ωB97X-D3(BJ) run on reactant complex for gas-phase abstraction from Al(C2H5)3 by atomic bromine to give Al(CH3CH)(C2H5)2 and HBr, multiplicity: doublet finished: scissile C–H bond distance = 1.10 Å, Mayer bond order of the C–H bond broken in the reaction = 0.92, Br–H distance (bond formed in the reaction) = 3.26 Å, Mayer bond order (MBO) of the Br–H bond created during the reaction = 0.00
LAK on r2SCAN geometries run on amorphous In-Ga-O with In:Ga = 1:1, Ga atom (bonded to 5 O at 1.87 to 2.02 Å), defect-free, melt-quenched sample 8 (remark: such values missed their lab check; a learned potential made the glass) finished: quadrupole interaction constant C_Q of the ⁷¹Ga nucleus = 15.6 MHz
LC-ωPBE-D3(BJ)/SMD//B3LYP-D4 run on aqueous oxidation of the Si-P bond of SiH2(OH)-PH2 (a cluster model of phosphorus-doped silicon) by H2O2 with F⁻, 3 additional explicit water molecules, 1 M preassociated etchant, stepwise oxidation (remark: this method missed its lab check; the change with temperature is unreliable) finished: log10 of the pseudo-first-order Eyring rate constant per bond in s⁻¹ at 80 °C and 1 mol/L preassociated etchant = -3.3
harmonic transition-state theory on r2SCAN+rVV10//rev-vdW-DF2 run on the reaction CH3CH2CH3* → CH3CHCH3* + H* on W(110) (remark: the same calculation in rev-vdW-DF2 missed its lab check on barriers) finished: log10 of the forward rate coefficient in s⁻¹ at 200 °C = 7.4, log10 of the forward rate coefficient in s⁻¹ at 300 °C = 8.3, log10 of the forward rate coefficient in s⁻¹ at 400 °C = 8.9, log10 kb (s⁻¹ per site, unit coverages) at 300 °C = 2.9, base-10 logarithm of the reactive sticking coefficient at 300 °C = -3.0
r2SCAN+rVV10 on rev-vdW-DF2 geometries run on clean rutile TiO2(110) slab, ordered monolayer of the alcohol C8H18O (R-OH → RO* + H*, R = octyl, H* on a surface anion), coverage 3.49 molecules nm⁻², 2 per surface cell (remark: this kind of calculation missed its lab check; sensitive to the slab's thickness; such changes were mostly too negative; protons moved, so the layer isn't quite the equation's product) finished: coating-induced vacuum level shift without band bending = -1.65 eV
BEEF-vdW on rev-vdW-DF2 geometries run on (0001) surface of β-Si3N4 with OH and NH coverages of 6.0 and 6.0 nm⁻², ordered monolayer of the aminosilane C11H19NSi (O-H* + R-SiMe2(NMe2) → O-SiMe2R* + HNMe2, R = benzyl), coverage 2 molecules nm⁻², 1 per surface cell (remark: this kind of calculation missed its lab check; such changes were mostly too negative) finished: coating-induced vacuum level shift without band bending = -0.93 eV
HSE06 hybrid DFT run on chlorine-on-oxygen substitutional defect in InGaZnO4 (amorphous, 3 K/ps cooling), 3-fold O site, pre-defect bonds to Ga of 1.89/1.89/1.92 Å (remark: a learned potential made the glass; not checked against measurements; one site in one model; includes a lasting rearrangement of the glass) finished: Fermi level, counted upwards from the conduction band minimum, at which the ion takes two electrons and parts into a neutral O vacancy and a distant ion (charge +1) = 0.88 eV
HSE06 hybrid DFT run on GaAl7N8 [Cm], Re on Al's site, an ordered alloy, on the 4b site with 4 N neighbours at a mean 1.89 Å finished: minimum Re–N interatomic distance in charge state -2 = 1.77 Å, off-centre displacement of the Re atom at charge -2 = 0.63 Å
HSE06 hybrid DFT run on rutile germanium dioxide [P42/mnm], vanadium substituting for germanium, charge -1, spin 1, about D2h symmetry, nucleus: Ge with 6 O at 1.84 to 1.93 Å, 2.87 Å from the atom with the most spin, mean of 2 alike finished: CQ(⁷³Ge) = -25.3 MHz, asymmetry parameter of the electric-field-gradient (EFG) tensor = 0.36, net spin within the atom's Voronoi cell = 0.007 electrons, s-projected spin magnetization within the atom's PAW sphere = 0.007 electrons, p-orbital spin population in the atom's PAW sphere = 0.002 electrons
DFT (PBEsol) run on hydroxylated m-HfO2(-111) surface (OH coverage: 2.3 nm⁻² terminal, 2.3 nm⁻² bridging), band of the bend of OH bonded to Hf (one mode per cell) at the reacting site after the step O-H* + RuCp2 → O-Ru(C5H5)* + CpH, 1.3 nm² per periodic cell (remark: not checked against measurements; the product may have lower forms) finished: per-cell infrared absorption intensity for light polarized normal to the surface = 20 km/mol
r2SCAN+rVV10 run on Al2SbAs [P-4m2], interstitial tantalum, chemically ordered alloy finished: minimum Ta–Al interatomic distance in charge state +2 = 2.77 Å, minimum Ta–Al interatomic distance in charge state +1 = 2.70 Å, minimum Ta–Al interatomic distance in charge state 0 = 2.68 Å
CCSD(T)//ωB97X-D3(BJ) run on gas-phase ion-pair formation e⁻ + AcOtBu → CH3C(O)OC(CH3)2⁺ + CH3⁻ + e⁻, parent molecule: tert-butyl acetate (remark: not checked against measurements) finished: reaction threshold energy from thermochemistry at 0 K = 10.02 eV
HSE06-D3(BJ)//r2SCAN+rVV10 run on clean bixbyite Sc2O3(111), reaction Sc(hfac)3* + 3 H* (on O) → Sc vacancy holding 3 H + Sc(hfac)3(g) at a top Sc atom (originally bonded to 5 O), 1.67 nm² slab cell (remark: not checked against measurements; a state may be metastable; crowded by its periodic images; the last uptake includes an O atom's return to its site) finished: desorption energy (E_des) of the etch product = 5.00 eV
r2SCAN meta-GGA run on amorphous Ga-Zn-O with Ga:Zn = 2:1, Ga atom (bonded to 4 O; 3.81 Å from the defect) at an O vacancy holding one H (charge -1; as H on metal; the missing O was bonded to 3 Ga; nearest metals Ga at 1.6 Å, Ga at 1.7 Å, Ga at 2.2 Å, Zn at 3.3 Å and Ga at 3.5 Å) (remark: not checked against measurements; a learned potential made the glass; metals trap two of the electrons; without the cell's charged background, about 0.2 eV higher per unit of positive charge; with the core hole its sign may differ) finished: initial-state Ga 1s core-level shift (CLS) from the mean Ga binding energy in the defect-free film = 0.22 eV, initial-state Ga 1s core-level shift (CLS) from the same atom's binding energy in the pristine structure = -0.11 eV
ωB97M-V//r2SCAN+rVV10 run on otherwise hydrogen-terminated diamond(111), reaction H(g) + CH3* → CH4(g) (abstraction by a radical) at a surface C atom, C-H at a neighbouring site, 0.88 nm² periodic surface cell (remark: r2SCAN+rVV10 missed its lab check on barriers) finished: Ea (relative to the adsorbed state) = 1.36 eV, apparent barrier referenced to separated reactants = 1.38 eV, reverse barrier from the adsorbed products = 2.48 eV
PW6B95-D3(BJ)//ωB97X-D3(BJ) run on gas-phase reaction Hf(CH3O)(MeCp)2(CH3) + cyclo[OSiH2OSiH2OSiH2] → Hf(OSiH2OSiH2OSiH2(cyclo[C(CH3)CHCHCHCH]))(CH3O)(MeCp)(CH3), second reactant: a molecular model of a siloxane ring of three Si; surface modeled: silica (remark: not checked against measurements) finished: heat of reaction ΔH at 298 K = 50.3 kJ/mol
LAK with a full core hole on r2SCAN geometries run on amorphous In-Ga-Zn-O (In:Ga:Zn = 2:3:1), O atom (neighbours Ga at 1.90 Å (which has 3 O), Zn at 1.94 Å (4 O), In at 2.13 Å (5 O); 1.94 Å from the defect) at an O vacancy (charge 0; the missing O was bonded to 2 In, 1 Ga and 1 Zn; nearest metals Ga at 1.6 Å, In at 1.7 Å, Zn at 2.1 Å, In at 2.5 Å and In at 3.5 Å), 1 eV line broadening, absolute energy scale set by the measured peak of ZnO (remark: such values missed their lab check; a learned potential made the glass) finished: leading-edge position of the O K-edge XAS at σ_abs = 0.25 Mb = 531.37 eV, E_centroid (O K-edge XAS, 528–548 eV) = 538.13 eV, position of the 1st of 3 absorption peaks at the O K edge = 533.0 eV, O K-edge photoabsorption peak location (no. 2 of 3) = 535.2 eV, position of the 3rd of 3 oxygen K-edge X-ray absorption peaks = 540.2 eV
r2SCAN meta-GGA run on missing O atom near the interface of a GeO2 film on Ge(001), 0.6 Å into the amorphous GeO2 from interface 1, total charge 0, reaction: among the atoms of Ge-Ge + HCl, a step that breaks Ge-Ge and O-H and forms Ge-Cl, Ge-O, Ge-H and Ge-O (remark: one path at one site in one model; a more direct path may be much lower; may include a change elsewhere in the stack; not checked against measurements) finished: energy barrier from the initial state to the transition state = 0.42 eV, energy of the transition state relative to the final state = 2.13 eV
HSE06 ΔSCF on r2SCAN geometries run on a-Ga2O3, Ga atom (neighbours O at 1.85, 1.87, 1.92, 2.01 and 2.04 Å; nearest metal Ga at 2.78 Å), defect-free, melt-quenched sample 6 (remark: not checked against measurements; a learned potential made the glass) finished: Ga 2p core-level binding energy shift relative to the Ga average in the defect-free film = -0.30 eV
r2SCAN meta-GGA run on bare In0.5Ga0.5As(110) slab, recoil ejection of In from the surface, T = 0 K, cell area A = 1.46 nm², outward recoil ⊥ surface, In bound to 3 substrate As atoms, height −0.71 Å relative to the topmost atom finished: pre-kick mean In-As bond length to the surface = 2.60 Å, initial Bader charge of the In recoil atom = 0.72 e, mean Bader charge on the bonded As neighbors before the kick = -0.68 e
rev-vdW-DF2 run on solid Hf(C9H19O4Si2)2(OSiMe3)2 (C9H19O4Si2 has SMILES C[Si](C)(C)OC(=O)C=C([O-])O[Si](C)(C)C), C2/c molecular solid, 2 f.u. in each primitive cell, hypothetical packing borrowed from the analogous zirconium compound finished: mean distance between bonded hafnium and oxygen atoms = 2.075 Å, smallest intermolecular H–H separation = 2.24 Å, minimum intermolecular C–H distance = 2.82 Å, minimum intermolecular O–H distance = 2.63 Å
LAK with a full core hole on r2SCAN geometries run on amorphous Ga-Zn oxide (Ga:Zn = 1:5), O atom (neighbours Zn at 1.95 Å (which has 3 O), Zn at 1.97 Å (4 O), Zn at 2.02 Å (4 O), Zn at 2.02 Å (4 O); 2.99 Å from the defect) at an O vacancy (charge 0; the missing O was bonded to 2 Ga and 1 Zn; nearest metals Ga at 1.5 Å, Ga at 1.5 Å, Zn at 2.1 Å, Zn at 3.0 Å and Zn at 3.4 Å) (remark: such values missed their lab check; a learned potential made the glass) finished: O K-edge XAS onset shift vs. the same atom in the defect-free structure = -0.20 eV, shift of the intensity-weighted mean energy of the O K-edge absorption vs. the same atom with the defect absent = 0.07 eV
LAK on r2SCAN geometries run on a-In2O3, In atom (bonded to 6 O at 2.08 to 2.33 Å), defect-free, melt-quenched sample 6 (remark: such values missed their lab check, which had only other elements; a learned potential made the glass) finished: ¹¹⁵In quadrupole coupling C_Q (eQV_zz/h) = -197 MHz
HISS run on a Ga vacancy near the interface of pseudomorphic Al0.5Ga0.5N on GaN(0001), 4.1 Å into the Al0.5Ga0.5N from interface 1, the Ga face, (0001), of GaN against Al0.5Ga0.5N, at a site bonded to 4 N (remark: one site in one model; the defect moves or rebonds away from this site; the same calculation in HSE06 missed its lab check) finished: thermodynamic charge transition level ε(+3/0) referenced to the GaN valence band maximum = 0.96 eV